Simulation summary

YZnAsO in R-3m, #166 was studied in the study of doping limits (r²SCAN, against HSE06's band edges), where its EF − EV at the p-type doping limit equals -0.96 eV.
Interstitial H in CuAu2TaTe4 in P-42m was studied in the study of a defect (r²SCAN+rVV10, against HSE06's band edges), where its defect formation energy for a midgap Fermi level, minimized over the allowed atomic chemical potentials equals 1.46 eV.
Bi4Al5Ir3O18 in P2 was studied in DFT (r2SCAN), where its total magnetic moment per atom equals 0.00 μB per atom.
Within r²SCAN+rVV10, interstitial H in In4AsP3 in P-43m is found to have a volume change on inserting one H atom of 9.4 Å³ and a M_tot(host cell + one H atom) − M_tot(host cell) of 0.93 μB.
Within DFT (r2SCAN), MgPoF6 in R-3, #148 is found to have a total magnetic moment per atom of 0.00 μB per atom.
Within r²SCAN+rVV10, MgBe3TeSe3 in P63mc, #186 is found to have a volume of 20.6 Å^3/atom.
the (12-32) CrSn6Ge6Te13 surface in R3, #146 was studied in DFT (r2SCAN), where its γ_surf equals 0.27 J/m².
HfW8Al in C2/m, #12 was studied in DFT (r2SCAN), where its volume equals 16.2 Å^3/atom.